With a mean-field microkinetic model on RPBE//rev-vdW-DF2 (worse than guessing on published processes), we obtain for thermal ALD of Ru on Ru(0001) from Ru(PhEt)(chd), then O2 (doses: 10 Pa for 2 s then 100 Pa for 10 s, with 5 s purges, PhEt: ethylbenzene, chd: 1,3-cyclohexadiene) (remark: this model missed its lab check; the model has no sink for the precursor's carbon, so any that stays limits growth; etching; that may be false, as this functional puts deposition too far uphill; etching may be this functional's error) a net Ru atom uptake per ALD cycle at 400 °C of -1.2 atoms/nm².